First-principles data

| compound | system | method | remark | total carbon spin population [electrons] | total magnesium spin population [electrons] | total silicon spin population [electrons] |
|---|---|---|---|---|---|---|
| 4H-silicon carbide | Mg–Mg complex (Mg_Si–Mg_Si), 4H polytype, charge 0, spin 2, on the hexagonal site of Si and the quasi-cubic site of Si, about C1 symmetry | r²SCAN on HSE06 geometries | a state with opposed spins is lower; the ground state is unsure | 3.70 | 0.20 | 0.10 |